Computed values

monoclinic hafnium(IV) oxide [P21/c], Si–Ti defect pair (Si_{Hf}–Ti_{Hf}), charge +1, spin 1/2, about C1 symmetry, nucleus: Hf with 7 O at 2.05 to 2.23 Å, 3.71 Å from the atom with the most spin / r²SCAN on HSE06 geometries (remark: a lower, rearranged state exists; the isotropic part lacks core polarization) / isotropic ¹⁷⁷Hf hyperfine coupling a -9.22 MHz / axial ¹⁷⁷Hf hyperfine coupling b (A∥ = a + 2b) 0.31 MHz